Crystal	Symmetry	Case	Theory	Remark	Result
monoclinic HfO2	P21/c	Si on Hf's site next to Ta on Hf's site	HSE	some electrons of Si_Hf–Ta_Hf(-3) may be the host's own; some electrons of Si_Hf(-2) may be the host's own	binding energy (positive if they attract) (Fermi level at the conduction band's bottom) -0.18 eV
alpha-quartz SiO2	P3221	C on Si's site next to S on O's site	r²SCAN	C_Si–S_O can rearrange into a lower defect	binding energy (positive if they attract) (C_Si(0) + S_O(+1) → C_Si–S_O(+1)) 1.42 eV; binding energy (positive if they attract) (C_Si(0) + S_O(0) → C_Si–S_O(0)) 0.97 eV
monoclinic zirconia	-	aluminum–aluminum defect pair (AlZr–AlZr)	r²SCAN	the host may rearrange around Al_Zr–Al_Zr(+1); a lower state of Al_Zr–Al_Zr(+1) may be missing; the host may rearrange around Al_Zr(+1)	binding energy (positive if they attract) (Al_Zr(0) + Al_Zr(+1) → Al_Zr–Al_Zr(+1)) 1.91 eV